Computed values

- rhombohedral Zr6IrIn [R-3]: r2SCAN average net Bader charge per Zr atom 0.72 e, average net Bader charge per Ir atom -2.87 e, average net Bader charge per In atom -1.44 e
- K3NaTh2Se6 [C2/m]: r2SCAN+rVV10 magnitude of e²qQ/h at the Th site 902 MHz, highest pure quadrupole resonance frequency of thorium 265 MHz
- Mn3Fe [Pmmm]: r2SCAN 400–700 nm absorption cross section per volume of a sphere in water in the small-particle limit 13 μm²/μm³, 700–1350 nm absorption cross section per volume of a sphere in water in the small-particle limit 5.0 μm²/μm³
- Zr2TiC3 [P-3m1]: r2SCAN shear modulus G 172 GPa, elastic modulus 416 GPa, Poisson's coefficient ν 0.21, D_calc 6.09 g/cm³, bulk modulus of elasticity 237 GPa, universal anisotropic index 0.00
- orthorhombic PrMnB4 [Pbam]: r2SCAN bulk elastic modulus 164 GPa
- orthorhombic CaAu4Ge [Pmma]: r2SCAN atomic volume 20.0 Å^3/atom
- orthorhombic FeCo3 [Imma]: r2SCAN net spin moment 2.14 μB/atom
- BaSrSn2Se4 [P2/m]: r2SCAN+rVV10 formation energy -1.35 eV per atom